DFT results

TaNiGa (P31m, trigonal), Ge on the Ga site, substitution level 1/9 by PBEsol -> energy of substitution 0.14 eV